Simulation summary

Formula  Method  Remark  Reaction energy (electronic) [eV]  Reaction free energy at 200 °C with each gas at 1 bar [eV]  Reaction free energy at 300 °C with each gas at 1 bar [eV]  Reaction free energy at 400 °C with each gas at 1 bar [eV]
reaction NiCp2(g) → Ni(s) + 5 C2H2(g)  optB88-vdW//rev-vdW-DF2  this method missed its lab check, putting depositions too far uphill  9.28  5.66  4.99  4.31